Relaxed structures from a DFT study of these cases:
- a Ga dangling bond (backed by three N) with added O near the interface of Al2SiO5 on GaN(0001)
- a Ga dangling bond (backed by three N) near the interface of Al2SiO5 on GaN(0001)

They can include metastable forms and reference structures, such as a clean host or a free molecule. Learned potentials proposed many of the starting structures, and made any amorphous part.

A periodic cell (Al30Ga75H3N75O77Si15, charge +1), relaxed in HSE06:
275
Lattice="11.4785 0 0 -0.4415 11.47 0 0.5053 -0.5656 23.5528" pbc="T T T"
N 3.576 0.928 0.048
N 0.45 1.669 0.073
N 2.677 3.968 0.105
N 8.059 5.555 0.097
N 10.273 7.852 0.084
N 7.226 8.596 0.074
N 0.986 10.141 0.058
N 9.371 10.872 0.094
Ga 8.451 0.729 0.504
Ga 5.376 1.489 0.503
Ga 3.625 7.537 0.541
Ga 7.557 3.734 0.555
Ga 4.489 4.517 0.596
Ga 1.408 5.308 0.646
Ga 9.857 6.015 0.634
Ga 6.677 6.82 0.644
Ga 5.841 9.834 0.573
Ga 2.809 10.559 0.602
Ga 2.229 2.195 0.701
Ga 10.669 3.009 0.655
Ga 0.579 8.336 0.67
Ga 8.926 9.085 0.741
Ga -0.341 11.384 0.729
N 8.469 0.696 2.49
N 5.396 1.449 2.488
N 7.594 3.746 2.526
N 3.613 7.568 2.545
N 5.845 9.886 2.541
N 2.286 2.199 2.627
N 10.683 2.988 2.604
N 4.503 4.504 2.568
N 1.422 5.304 2.598
N 9.819 6.049 2.59
N 6.716 6.814 2.601
N 0.558 8.34 2.605
N 2.754 10.623 2.566
N -0.35 11.385 2.648
N 8.942 9.106 2.657
Ga 6.715 0.193 3.174
Ga 3.642 0.931 3.196
Ga 8.906 2.475 3.181
Ga 5.83 3.235 3.164
Ga 2.744 4.005 3.2
Ga 11.138 4.775 3.221
Ga 8.04 5.531 3.192
Ga 4.939 6.295 3.18
Ga 1.882 7.071 3.24
Ga 10.272 7.825 3.244
Ga 7.152 8.598 3.214
Ga 4.078 9.346 3.18
Ga 1.001 10.123 3.242
Ga 9.347 10.905 3.233
Ga 0.522 1.708 3.255
N 6.729 0.193 5.142
N 8.927 2.475 5.142
N 5.839 3.243 5.128
N 4.95 6.302 5.146
N 3.637 0.942 5.158
N 0.538 1.705 5.205
N 2.744 4.001 5.163
N 11.146 4.774 5.171
N 8.051 5.537 5.155
N 1.873 7.075 5.191
N 10.274 7.842 5.195
N 7.162 8.602 5.173
N 4.077 9.362 5.151
N 0.992 10.133 5.196
N 9.368 10.9 5.184
Ga 11.577 -0.08 5.834
Ga 8.492 0.703 5.798
Ga 5.398 1.468 5.769
Ga 2.315 2.219 5.802
Ga 10.691 2.993 5.788
Ga 7.603 3.749 5.768
Ga 4.513 4.518 5.766
Ga 1.434 5.285 5.798
Ga 9.821 6.05 5.782
Ga 6.713 6.809 5.772
Ga 3.647 7.58 5.793
Ga 0.563 8.354 5.83
Ga 8.93 9.11 5.799
Ga 5.835 9.878 5.785
Ga 2.761 10.632 5.812
N 5.396 1.48 7.72
N 10.707 3.001 7.741
N 7.614 3.753 7.728
N 4.51 4.522 7.726
N 9.838 6.062 7.731
N 6.713 6.812 7.738
N 3.655 7.582 7.75
N 11.573 -0.086 7.811
N 8.517 0.703 7.758
N 2.314 2.215 7.774
N 1.443 5.295 7.755
N 0.584 8.372 7.794
N 8.939 9.105 7.766
N 5.838 9.885 7.75
N 2.758 10.632 7.783
Ga 6.729 0.219 8.325
Ga 8.068 5.55 8.319
Ga 3.655 0.941 8.391
Ga 0.532 1.718 8.38
Ga 8.952 2.498 8.373
Ga 5.836 3.263 8.351
Ga 2.757 4.013 8.374
Ga 11.153 4.784 8.366
Ga 4.948 6.29 8.38
Ga 1.903 7.074 8.387
Ga 10.292 7.84 8.365
Ga 7.163 8.596 8.353
Ga 4.078 9.351 8.408
Ga 9.359 10.875 8.43
Ga 1.007 10.153 8.47
N 6.732 0.254 10.25
N 0.515 1.715 10.341
N 8.974 2.519 10.338
N 5.834 3.284 10.303
N 2.744 4.01 10.349
N 11.167 4.801 10.313
N 8.086 5.571 10.253
N 10.353 7.856 10.312
N 7.149 8.587 10.323
N 3.668 0.936 10.361
N 4.934 6.266 10.359
N 1.93 7.073 10.351
N 4.085 9.325 10.377
N 1.011 10.192 10.497
N 9.317 10.843 10.456
Ga 8.454 0.746 10.938
Ga 5.428 1.488 10.92
Ga 2.302 2.206 10.865
Ga 7.619 3.808 10.864
Ga 1.433 5.304 10.922
Ga 6.728 6.782 10.854
Ga 5.858 9.928 10.867
Ga 11.516 -0.04 11.023
Ga 10.726 3.043 10.985
Ga 4.502 4.494 11.017
Ga 9.823 6.094 10.951
Ga 3.668 7.554 11.043
Ga 0.623 8.354 10.968
Ga 8.912 8.996 10.97
Ga 2.841 10.634 11.113
O 9.229 7.762 12.464
O 5.975 10.384 12.582
O 2.302 2.006 12.727
O 7.483 3.852 12.72
O 9.715 5.297 12.655
O 6.66 6.402 12.663
O 8.372 1.146 12.791
O 5.486 1.825 12.792
O 1.189 5.528 12.827
O 1.146 8.233 12.785
O 11.135 0.398 12.855
O 11.233 3.132 12.876
O 4.092 4.16 12.896
O 3.359 10.538 12.879
O 3.747 7.167 13.008
Al 7.125 2.271 13.423
Al 8.067 5.473 13.426
Al 0.693 1.742 13.508
Al 11.181 4.802 13.465
Al 3.902 2.223 13.566
Al 9.556 0.235 13.777
Al 2.136 6.703 13.789
Al 5.454 7.086 13.772
O 8.707 7.376 13.761
O 8.215 10.118 13.754
Si 6.528 10.017 14.006
Si 0.673 8.912 14.197
Si 4.173 4.72 14.449
O 6.096 8.528 14.424
O 10.644 9.256 14.393
Si 3.002 10.843 14.402
O 1.506 10.229 14.519
O 3.588 0.935 14.714
Al 9.025 8.85 14.689
O 5.366 5.688 14.795
O 7.288 2.395 15.096
O 4.138 3.224 15.107
O 8.384 4.974 15.058
O 2.817 5.438 15.062
O 1.124 7.563 15.071
O 0.846 1.67 15.169
O 11.048 5.332 15.184
O 6.188 11.054 15.161
O 9.725 0.68 15.389
O 3.685 10.288 15.844
Si 9.628 4.912 16.003
O 8.513 9.111 16.269
Al 11.538 6.803 16.454
Si 6.808 2.416 16.583
Al 5.29 11.012 16.64
Al 1.178 1.006 16.664
Al 3.871 2.284 16.655
O 9.967 3.501 16.747
O 5.472 1.44 16.774
O 0.865 10.727 16.935
Al 9.495 1.13 16.971
O 1.55 3.534 16.982
Al 2.645 4.946 16.978
O 9.722 6.218 17.004
O 6.578 3.838 17.235
O 2.825 1.045 17.33
O 11.179 8.304 17.27
O 1.428 6.212 17.409
Al 2.735 10.676 17.389
O 7.866 1.582 17.566
Al 11.488 3.321 17.663
O 3.956 3.805 17.666
O 3.871 6.577 17.685
Si 8.172 9.61 17.729
O 6.577 10.074 17.741
O 11.213 1.429 17.847
O 6.698 6.756 17.774
Si 0.455 9.505 17.936
O 9.441 -0.396 18.108
O 2.066 9.068 18.145
O 4.292 10.802 18.205
Al 8.404 6.714 18.258
Al 2.421 7.326 18.437
Si 5.29 6.858 18.525
Al 5.494 4.034 18.584
O 8.511 8.422 18.752
O 11.208 4.146 19.149
Al 10.741 0.128 19.245
Al 5.485 10.017 19.216
O 11.295 10.221 19.202
O 8.751 5.316 19.309
O 4.962 8.278 19.265
Al 7.51 1.723 19.428
O 9.105 2.569 19.549
O 5.316 5.535 19.542
O 6.138 2.771 19.634
Si 9.696 4.118 19.72
O 7.164 0.035 19.956
O 2.063 6.968 20.042
O 10.656 0.893 20.885
O 5.367 10.006 21.069
O 1.727 -0.363 21.33
O 1.377 2.58 21.337
O 10.103 3.841 21.333
O 2.307 4.727 21.323
O 9.387 7.289 21.322
O 7.604 1.943 21.371
O 4.572 2.595 21.441
O 6.345 7.468 21.354
O 2.917 9.054 21.378
O 8.041 9.809 21.365
Al 9.398 2.152 21.526
Si 6.196 2.914 21.543
O 6.652 4.454 21.498
Al 5.636 5.858 21.518
O 0.308 6.046 21.499
Si 2.385 6.359 21.497
O 4.028 6.681 21.513
Al 4.592 8.434 21.546
O 0.221 8.659 21.474
Si 6.771 10.775 21.484
Al 0.443 4.243 21.621
Al 7.918 8.101 21.738
Al 0.8 0.995 21.768
Al 3.019 3.206 21.814
Si 1.51 9.601 21.836
Si 10.871 7.326 21.883
H 4.028 0.368 22.582
H 8.533 5.006 22.632
H 9.879 10.221 22.631
N 7.175 -0.352 23.257
N 9.45 1.935 23.428
N 6.294 2.691 23.44
N 2.304 6.528 23.384
N 11.677 4.182 23.547
N 5.459 5.714 23.544
N 4.622 8.742 23.507

A periodic cell (Al30Ga75H3N75O77Si15, charge +1), relaxed in HSE06:
275
Lattice="11.4785 0 0 -0.4415 11.47 0 0.5053 -0.5656 23.5528" pbc="T T T"
N 3.575 0.923 0.042
N 0.454 1.663 0.073
N 2.684 3.964 0.101
N 8.062 5.553 0.096
N 10.271 7.847 0.081
N 7.227 8.598 0.078
N 0.983 10.136 0.058
N 9.368 10.867 0.095
Ga 8.448 0.725 0.499
Ga 5.375 1.489 0.494
Ga 7.562 3.731 0.549
Ga 3.625 7.533 0.542
Ga 10.673 3.006 0.649
Ga 4.497 4.512 0.586
Ga 1.409 5.301 0.638
Ga 9.862 6.008 0.627
Ga 6.68 6.819 0.644
Ga 5.839 9.833 0.573
Ga 2.804 10.556 0.601
Ga 2.23 2.193 0.695
Ga 0.575 8.331 0.668
Ga 8.928 9.08 0.743
Ga -0.345 11.379 0.728
N 8.457 0.691 2.489
N 5.383 1.447 2.482
N 7.585 3.746 2.523
N 3.601 7.564 2.545
N 5.833 9.883 2.542
N 2.277 2.195 2.621
N 10.675 2.986 2.601
N 4.496 4.502 2.56
N 1.413 5.3 2.595
N 9.811 6.047 2.589
N 6.709 6.813 2.604
N 0.544 8.335 2.605
N 2.74 10.619 2.567
N -0.362 11.38 2.65
N 8.933 9.103 2.662
Ga 6.699 0.192 3.168
Ga 3.629 0.928 3.192
Ga 0.513 1.705 3.248
Ga 8.896 2.474 3.171
Ga 5.819 3.232 3.157
Ga 2.736 4 3.192
Ga 11.128 4.773 3.22
Ga 8.034 5.53 3.192
Ga 4.93 6.291 3.174
Ga 1.868 7.067 3.241
Ga 10.26 7.821 3.249
Ga 7.141 8.597 3.216
Ga 4.064 9.342 3.177
Ga 0.987 10.116 3.244
Ga 9.334 10.902 3.234
N 6.699 0.192 5.136
N 8.906 2.476 5.132
N 5.819 3.24 5.121
N 4.933 6.299 5.139
N 4.052 9.358 5.148
N 3.612 0.937 5.155
N 0.52 1.7 5.198
N 2.728 3.995 5.155
N 11.124 4.772 5.175
N 8.038 5.539 5.161
N 1.848 7.073 5.194
N 10.247 7.841 5.208
N 7.141 8.606 5.181
N 0.966 10.12 5.201
N 9.343 10.897 5.191
Ga 11.557 -0.082 5.826
Ga 8.458 0.708 5.781
Ga 5.37 1.468 5.765
Ga 2.294 2.217 5.801
Ga 10.671 2.984 5.777
Ga 7.58 3.749 5.758
Ga 4.494 4.517 5.763
Ga 1.419 5.275 5.79
Ga 9.806 6.049 5.797
Ga 6.691 6.809 5.77
Ga 3.627 7.574 5.789
Ga 0.534 8.344 5.848
Ga 8.905 9.109 5.809
Ga 5.805 9.88 5.782
Ga 2.735 10.627 5.81
N 8.462 0.72 7.737
N 5.353 1.482 7.716
N 10.68 2.984 7.73
N 7.581 3.758 7.717
N 4.487 4.524 7.72
N 1.426 5.276 7.739
N 6.69 6.819 7.735
N 3.628 7.569 7.737
N 5.789 9.889 7.749
N 11.542 -0.089 7.803
N 2.285 2.211 7.774
N 9.826 6.068 7.765
N 0.529 8.352 7.829
N 8.895 9.118 7.807
N 2.713 10.625 7.78
Ga 6.682 0.224 8.322
Ga 11.151 4.757 8.349
Ga 8.037 5.55 8.308
Ga 3.617 0.932 8.394
Ga 0.508 1.707 8.384
Ga 8.917 2.508 8.356
Ga 5.804 3.264 8.35
Ga 2.743 4.006 8.383
Ga 4.927 6.287 8.394
Ga 1.883 7.048 8.384
Ga 10.23 7.857 8.406
Ga 7.102 8.602 8.352
Ga 4.024 9.335 8.406
Ga 9.316 10.92 8.392
Ga 0.964 10.143 8.473
N 6.671 0.259 10.248
N 8.074 5.571 10.235
N 0.496 1.671 10.349
N 8.935 2.556 10.32
N 5.803 3.283 10.301
N 11.198 4.702 10.295
N 1.946 7.012 10.312
N 7.014 8.61 10.332
N 3.62 0.92 10.366
N 2.744 3.992 10.354
N 4.955 6.256 10.353
N 10.444 7.681 10.445
N 3.985 9.299 10.365
N 9.249 10.991 10.395
N 0.945 10.159 10.493
Ga 8.372 0.836 10.936
Ga 5.369 1.5 10.927
Ga 2.274 2.204 10.881
Ga 7.569 3.824 10.855
Ga 9.843 5.911 10.873
Ga 6.716 6.772 10.903
Ga 5.69 9.952 10.867
Ga 10.709 2.978 10.981
Ga 4.488 4.511 11.046
Ga 1.443 5.277 10.96
Ga 0.716 8.305 10.98
Ga 8.526 9.401 11.043
Ga 11.476 -0.07 11.051
Ga 3.66 7.499 11.116
Ga 2.769 10.619 11.111
O 9.811 8.31 11.632
O 6.032 10.371 12.559
O 2.244 2.065 12.741
O 7.566 3.816 12.702
O 9.811 5.582 12.702
O 6.888 6.391 12.672
O 8.345 1.082 12.814
O 5.461 1.812 12.79
O 1.109 8.157 12.772
O 11.101 0.355 12.885
O 11.129 3.123 12.88
O 4.163 4.144 12.912
O 1.201 5.434 12.854
O 3.616 7.018 12.883
O 3.318 10.482 12.86
Al 7.113 2.252 13.419
Al 0.635 1.748 13.521
Al 11.175 4.791 13.501
Al 8.218 5.389 13.513
Al 3.872 2.236 13.594
O 8.23 9.961 13.705
Al 9.521 0.161 13.829
Al 2.186 6.632 13.779
Si 6.513 10.036 14.019
Si 0.618 8.787 14.182
Al 6.391 7.007 14.274
Si 4.3 4.749 14.445
O 10.548 8.848 14.391
Si 2.905 10.799 14.371
O 5.978 8.622 14.527
O 1.388 10.171 14.454
O 8.171 7.016 14.595
O 3.475 0.898 14.652
O 5.591 5.574 14.827
Al 8.905 8.595 14.782
O 8.763 4.466 14.9
O 6.639 -0.351 15.137
O 7.165 2.381 15.085
O 4.138 3.231 15.124
O 2.972 5.48 15.098
O 1.188 7.5 15.075
O 0.785 1.678 15.188
O 11.212 5.224 15.26
O 9.691 0.704 15.413
O 3.636 10.281 15.801
Si 9.791 4.736 16.035
O 8.579 9.35 16.256
Al 0.128 6.741 16.433
Al 1.158 0.888 16.613
Si 6.75 2.419 16.585
Al 5.269 11.044 16.613
Al 3.771 2.347 16.719
O 5.403 1.466 16.805
O 10.116 3.352 16.861
O 0.851 10.628 16.884
Al 9.536 1.298 16.977
O 1.724 3.51 16.986
Al 2.767 4.995 16.971
O 9.736 6.096 16.958
O 6.622 3.861 17.234
O 2.789 0.994 17.306
O 11.194 8.201 17.3
O 1.48 6.173 17.425
Al 2.726 10.633 17.364
O 7.845 1.603 17.543
Al 11.693 3.246 17.742
O 4.024 3.841 17.722
O 3.91 6.576 17.696
O 6.728 6.748 17.734
Si 8.193 9.699 17.735
O 6.58 10.116 17.736
O 11.332 1.384 17.884
Si 0.449 9.437 17.93
O 2.071 9.038 18.148
O 9.429 -0.307 18.171
Al 8.45 6.701 18.208
O 4.279 10.777 18.173
Al 2.443 7.309 18.447
Si 5.337 6.871 18.52
Al 5.564 4.059 18.599
O 8.532 8.429 18.674
Al 10.782 0.123 19.245
O 11.305 4.102 19.196
Al 5.487 10.035 19.2
O 11.291 10.18 19.179
O 8.829 5.306 19.277
O 5.003 8.286 19.251
Al 7.545 1.715 19.405
O 9.155 2.547 19.51
O 6.191 2.789 19.644
O 5.384 5.563 19.552
Si 9.754 4.092 19.696
O 7.133 0.048 19.959
O 2.07 6.964 20.05
O 10.684 0.885 20.893
O 5.354 10.008 21.066
O 1.737 -0.374 21.322
O 1.405 2.57 21.332
O 10.115 3.824 21.322
O 2.314 4.727 21.325
O 9.382 7.298 21.318
O 7.641 1.949 21.36
O 4.597 2.617 21.425
O 6.346 7.482 21.369
O 2.918 9.037 21.387
O 8.032 9.816 21.353
Al 9.425 2.138 21.526
Si 6.228 2.921 21.524
O 6.68 4.464 21.509
Al 5.654 5.863 21.518
O 0.298 6.039 21.493
Si 2.4 6.358 21.501
O 4.04 6.676 21.512
O 0.22 8.653 21.474
Si 6.759 10.778 21.477
Al 0.455 4.236 21.595
Al 4.6 8.434 21.552
Al 7.919 8.112 21.743
Al 0.821 0.989 21.768
Al 3.038 3.208 21.807
Si 1.511 9.591 21.834
Si 10.867 7.32 21.877
H 4.025 0.358 22.576
H 8.53 5.003 22.631
H 9.88 10.217 22.632
N 7.172 -0.354 23.254
N 9.456 1.929 23.431
N 6.304 2.686 23.43
N 2.307 6.526 23.384
N 11.681 4.176 23.535
N 5.463 5.713 23.546
N 4.621 8.74 23.512

A periodic cell (Al30Ga75H3N75O77Si15, net moment 1 μB), relaxed in HSE06:
275
Lattice="11.4785 0 0 -0.4415 11.47 0 0.5053 -0.5656 23.5528" pbc="T T T"
N 3.578 0.927 0.034
N 0.455 1.668 0.065
N 2.684 3.965 0.086
N 8.06 5.554 0.085
N 10.273 7.848 0.068
N 7.228 8.602 0.062
N 0.988 10.136 0.053
N 9.372 10.872 0.082
Ga 8.45 0.727 0.495
Ga 5.377 1.493 0.489
Ga 7.559 3.734 0.547
Ga 3.624 7.539 0.523
Ga 10.674 3.011 0.64
Ga 4.495 4.516 0.578
Ga 1.405 5.301 0.617
Ga 9.864 6.006 0.607
Ga 6.68 6.823 0.629
Ga 5.839 9.835 0.559
Ga 2.811 10.557 0.593
Ga 2.232 2.195 0.686
Ga 0.577 8.33 0.656
Ga 8.93 9.083 0.727
Ga -0.34 11.383 0.717
N 8.461 0.691 2.479
N 5.389 1.447 2.474
N 7.587 3.742 2.516
N 3.606 7.565 2.528
N 5.838 9.884 2.527
N 2.283 2.195 2.612
N 10.679 2.985 2.589
N 4.5 4.501 2.551
N 1.417 5.299 2.574
N 9.815 6.042 2.569
N 6.711 6.811 2.585
N 0.551 8.335 2.59
N 8.938 9.103 2.643
N 2.749 10.62 2.557
N -0.355 11.382 2.636
Ga 6.706 0.189 3.166
Ga 3.636 0.929 3.19
Ga 0.519 1.706 3.243
Ga 8.901 2.471 3.168
Ga 5.822 3.23 3.156
Ga 2.739 4.002 3.187
Ga 11.134 4.772 3.207
Ga 8.036 5.528 3.178
Ga 4.933 6.291 3.167
Ga 1.875 7.064 3.226
Ga 10.264 7.818 3.229
Ga 7.145 8.596 3.2
Ga 4.071 9.341 3.172
Ga 0.995 10.117 3.231
Ga 9.341 10.902 3.221
N 6.711 0.186 5.131
N 8.915 2.469 5.127
N 5.824 3.233 5.118
N 2.734 3.994 5.148
N 8.038 5.53 5.139
N 4.937 6.295 5.13
N 4.065 9.354 5.139
N 3.623 0.936 5.15
N 0.531 1.702 5.19
N 11.135 4.766 5.155
N 1.859 7.068 5.175
N 10.257 7.834 5.178
N 7.148 8.598 5.155
N 0.979 10.125 5.181
N 9.355 10.896 5.169
Ga 11.565 -0.083 5.818
Ga 8.474 0.697 5.787
Ga 5.383 1.459 5.771
Ga 2.304 2.215 5.803
Ga 10.679 2.984 5.777
Ga 7.587 3.741 5.756
Ga 4.501 4.514 5.763
Ga 1.424 5.276 5.787
Ga 9.808 6.04 5.77
Ga 6.698 6.806 5.762
Ga 3.633 7.571 5.79
Ga 0.545 8.345 5.82
Ga 8.913 9.106 5.788
Ga 5.822 9.869 5.784
Ga 2.748 10.623 5.808
N 8.488 0.697 7.74
N 5.372 1.465 7.722
N 10.689 2.986 7.728
N 7.59 3.737 7.71
N 4.495 4.515 7.718
N 1.429 5.282 7.736
N 9.82 6.044 7.716
N 6.695 6.808 7.718
N 3.633 7.567 7.738
N 8.914 9.107 7.748
N 5.819 9.87 7.743
N 11.557 -0.085 7.784
N 2.3 2.211 7.777
N 0.549 8.362 7.778
N 2.74 10.62 7.773
Ga 6.706 0.2 8.334
Ga 11.147 4.766 8.348
Ga 8.039 5.536 8.297
Ga 10.251 7.83 8.349
Ga 3.63 0.925 8.403
Ga 0.516 1.707 8.383
Ga 8.93 2.486 8.362
Ga 5.812 3.252 8.353
Ga 2.746 4.014 8.388
Ga 4.935 6.284 8.392
Ga 1.875 7.065 8.383
Ga 7.144 8.585 8.365
Ga 4.059 9.332 8.414
Ga 9.343 10.882 8.41
Ga 0.98 10.148 8.453
N 8.06 5.546 10.22
N 6.704 0.227 10.258
N 0.499 1.706 10.346
N 8.948 2.504 10.323
N 5.806 3.266 10.302
N 11.166 4.767 10.298
N 4.931 6.26 10.35
N 1.869 7.073 10.319
N 10.26 7.825 10.298
N 7.144 8.572 10.329
N 3.629 0.913 10.379
N 2.735 4.018 10.361
N 4.064 9.301 10.366
N 9.306 10.875 10.405
N 0.966 10.185 10.455
Ga 7.589 3.796 10.846
Ga 9.815 6.036 10.835
Ga 8.429 0.733 10.937
Ga 5.397 1.469 10.92
Ga 2.282 2.215 10.877
Ga 6.708 6.768 10.894
Ga 0.544 8.346 10.916
Ga 8.906 9.048 10.95
Ga 5.828 9.89 10.895
Ga 11.492 -0.047 11.042
Ga 10.701 3.02 10.975
Ga 4.495 4.508 11.047
Ga 1.425 5.317 10.966
Ga 3.622 7.525 11.089
Ga 2.797 10.583 11.102
O 6.024 10.334 12.605
O 2.235 2.094 12.736
O 7.551 3.82 12.694
O 9.787 5.669 12.664
O 6.857 6.388 12.668
O 0.674 8.245 12.713
O 8.338 1.103 12.8
O 5.455 1.781 12.786
O 9.245 8.704 12.759
O 11.095 0.402 12.891
O 11.121 3.174 12.873
O 4.188 4.124 12.923
O 1.2 5.45 12.869
O 3.562 7.052 12.85
O 3.222 10.325 12.875
Al 7.1 2.254 13.404
Al 0.626 1.798 13.523
Al 11.124 4.853 13.491
Al 8.209 5.391 13.507
Al 3.862 2.163 13.59
Al 9.511 0.247 13.844
Al 2.302 6.477 13.851
O 8.207 10.117 13.956
Si 6.5 10.047 14.077
Si 0.619 8.678 14.228
Al 6.386 6.993 14.285
Si 2.814 10.715 14.371
Si 4.37 4.647 14.471
O 1.262 10.137 14.479
O 3.414 0.813 14.589
O 8.128 6.921 14.646
O 6.002 8.613 14.581
Al 8.953 8.499 14.693
O 8.911 4.41 14.803
O 5.626 5.524 14.836
O 1.483 7.523 15.031
O 10.708 8.267 14.969
O 6.535 -0.316 15.143
O 7.132 2.404 15.074
O 4.162 3.138 15.127
O 3.042 5.383 15.121
O 0.81 1.72 15.193
O 11.238 5.325 15.239
O 9.727 0.804 15.419
O 3.558 10.245 15.819
Si 9.832 4.795 16.01
O 8.61 9.23 16.244
Al 11.535 6.941 16.298
Al 1.127 0.879 16.605
Si 6.728 2.425 16.578
Al 5.219 11.063 16.624
O 5.374 1.49 16.839
Al 3.723 2.387 16.777
O 10.156 3.439 16.883
O 9.67 6.148 16.912
O 0.798 10.624 16.928
Al 9.534 1.324 16.996
O 1.776 3.508 17.028
Al 2.759 5.044 16.982
O 6.639 3.872 17.225
O 2.763 0.991 17.301
O 1.43 6.209 17.325
Al 2.703 10.636 17.383
O 7.834 1.612 17.532
O 11.254 8.151 17.559
O 4.047 3.893 17.72
O 3.857 6.608 17.718
O 6.68 6.743 17.732
Si 8.19 9.672 17.686
O 6.578 10.126 17.707
Al 0.238 3.286 17.752
O 11.317 1.418 17.885
Si 0.446 9.474 18.043
O 9.437 -0.315 18.127
Al 8.422 6.714 18.168
O 2.079 9.098 18.229
O 4.27 10.791 18.18
Al 2.333 7.322 18.407
Si 5.296 6.889 18.528
Al 5.589 4.092 18.59
O 8.479 8.433 18.688
Al 10.746 0.167 19.241
O 11.331 4.095 19.247
O 8.832 5.309 19.244
Al 5.503 10.046 19.184
O 5.009 8.305 19.274
O 11.296 10.261 19.265
Al 7.543 1.729 19.392
O 9.163 2.546 19.479
O 6.195 2.809 19.635
O 5.366 5.578 19.559
Si 9.75 4.098 19.679
O 7.147 0.059 19.947
O 2.055 6.953 20.027
O 10.672 0.908 20.901
O 5.356 10.03 21.056
O 1.76 -0.362 21.342
O 7.642 1.965 21.346
O 1.409 2.567 21.312
O 10.083 3.835 21.314
O 2.313 4.728 21.305
O 9.384 7.304 21.307
O 8.035 9.825 21.348
O 4.598 2.622 21.413
O 6.344 7.488 21.364
O 2.916 9.032 21.374
Al 9.419 2.15 21.534
Si 6.227 2.933 21.514
Al 0.446 4.236 21.543
O 6.68 4.475 21.5
Al 5.648 5.871 21.508
O 0.292 6.04 21.48
Si 2.396 6.361 21.479
O 4.034 6.684 21.498
Al 4.603 8.441 21.516
O 0.225 8.657 21.468
Si 6.763 10.788 21.469
Al 7.92 8.118 21.723
Al 0.82 0.993 21.76
Al 3.037 3.211 21.793
Si 1.516 9.595 21.832
Si 10.869 7.323 21.864
H 4.026 0.36 22.569
H 8.527 4.997 22.619
H 9.881 10.225 22.619
N 7.175 -0.345 23.244
N 9.453 1.934 23.431
N 6.303 2.691 23.419
N 2.305 6.526 23.366
N 11.679 4.174 23.505
N 5.46 5.716 23.532
N 4.623 8.745 23.491
